Br2 Cl1 Cs3 (P-6m2) by HSE03 => theoretical direct band gap 5.227 eV
Cd6 S1 Se2 Te3 (P3m1) by GLLB-SC => theoretical direct band gap 0.801 eV